{"compound": "bare TiN(100)", "system": "ordered monolayer of the carboxylic acid C5H10O2 (R-COOH → RCOO* + ½ H2, R = butyl)", "method": "r2SCAN+rVV10 on rev-vdW-DF2 geometries", "remark": "not checked against measurements; a small difference, which magnifies errors", "energy change per molecule added on taking the packing density from 3.20 to 3.74 per nm² (negative if energy is released) [eV]": -2.6, "energy change per molecule added on taking the packing density from 3.74 to 4.48 per nm² (negative if energy is released) [eV]": -2.9}
{"compound": "clean (110) surface of NiAl", "system": "Cl atom (bonded to Hf, and to Al of the surface; one of 4 alike) of intact adsorbed HfCl4, coverage 1.08 per nm²", "method": "RPBE ΔSCF on r2SCAN+rVV10 geometries", "remark": "not checked against measurements", "ΔBE(Cl 2p3/2) vs. Cl bonded to Hf in HfCl4(g) (adsorbate-free surface work function Φ added) [eV]": -2.62}
{"compound": "wurtzite GaN with 8.33% La on the cation sublattice", "system": "(0001) film at 0% biaxial strain, one quasi-random Ga44La4N48 cell, lowest unconstrained path found for polarization reversal in 48 formula units", "method": "r2SCAN+rVV10", "VTS per cation [Å^3]": 24.57, "lattice parameter ratio c/a of the transition-state structure": 1.655, "calculated E_gap (at the transition state) [eV]": 1.8}
{"compound": "amorphous InGaZnO_x (In/Ga/Zn molar ratio 1/3/2)", "system": "O atom (bonded to 1 In, 1 Ga and 1 Zn; 3.66 Å from the defect) at interstitial H (charge -1; as H on metal; nearest metals Zn at 1.8 Å, In at 1.9 Å, Ga at 2.7 Å, In at 3.2 Å and Ga at 3.2 Å)", "method": "r2SCAN meta-GGA", "remark": "such values missed their lab check; a learned potential made the glass; usually not the lowest form at this charge", "¹⁷O QCC (C_Q) [MHz]": 5.41, "EFG asymmetry parameter η": 0.33}
{"compound": "amorphous InGaZnO_x (In/Ga/Zn molar ratio 2/1/3)", "system": "In atom (bonded to 6 O; 3.40 Å from the defect) at interstitial H (charge -1; as H on metal; nearest metals In at 1.7 Å, Ga at 2.6 Å, Zn at 2.7 Å, Ga at 2.8 Å and Zn at 3.1 Å)", "method": "r2SCAN meta-GGA", "remark": "such values missed their lab check, which had only other elements; a learned potential made the glass; usually not the lowest form at this charge; includes a lasting rearrangement of the glass", "C_Q (e²qQ/h) of ¹¹⁵In [MHz]": 192, "EFG asymmetry parameter η": 0.85}
{"compound": "zinc-blende BN", "system": "Mg interstitial, charge +2, no free-carrier scattering, 1e20 defects/cm³", "method": "PBEsol (partly with r2SCAN force constants) + T-matrix and Boltzmann transport", "remark": "the same calculation in r2SCAN missed its lab check on dopants that give free carriers; the defect's scattering is probably a little low; from a small supercell, whose images affect the defect strongly", "mean phonon relaxation rate due to defect scattering at 3 THz [ns⁻¹]": 1.1, "mean phonon relaxation rate due to defect scattering at 4 THz [ns⁻¹]": 4.0, "mean phonon relaxation rate due to defect scattering at 6 THz [ns⁻¹]": 37, "mean phonon relaxation rate due to defect scattering at 8 THz [ns⁻¹]": 290, "mean phonon relaxation rate due to defect scattering at 12 THz [ns⁻¹]": 300, "mean phonon relaxation rate due to defect scattering at 16 THz [ns⁻¹]": 160}
{"compound": "neutral Pd atom interacting with a neutral Hg atom in vacuum", "system": "lowest electronic state found, positive if the Hg end is positive", "method": "scalar-relativistic r2SCAN", "μ(R = 0.4 Å) [D]": 0.41, "μ(R = 0.45 Å) [D]": -2.07, "μ(R = 0.5 Å) [D]": -5.56, "μ(R = 0.6 Å) [D]": 1.96, "μ(R = 0.7 Å) [D]": 1.26, "μ(R = 0.8 Å) [D]": 1.27}
{"compound": "amorphous Al2O3 with 7.2 OH per nm²", "system": "reaction AsH3 → AsH2* + H*, 1.11 nm² cell, gas at 10 Pa", "method": "transition-state theory on rev-vdW-DF2//r2SCAN+rVV10", "remark": "this method missed its lab check on sticking probabilities; one patch of a glass that a learned potential made; the slab has a lower form; with estimated vibrations", "log10[k(250 °C)/s⁻¹] for the adsorbed precursor state reacting": -4.8}